{"formula": "ordered LiTa0.5Nb0.5O3", "sg": "R3", "xc": "TPSS", "remark": "doubtful: it includes the strain energy of another functional's geometry", "E_mix (ref. LiNbO3 and LiTaO3, both R3c) [meV/atom]": 1.581}